Computed values

According to PBEsol, PdFeLaSb$_2$ (P4/nmm) has a volume of 20.5 Å3/atom.